First-principles data

Sc2HfN3 in #164 by the Boltzmann equation for a metal (r²SCAN, scaled by Ziman's formula, with PBEsol's spin-orbit correction) → phonon-limited resistivity at 77 K by Ziman's formula 0.77 μΩ cm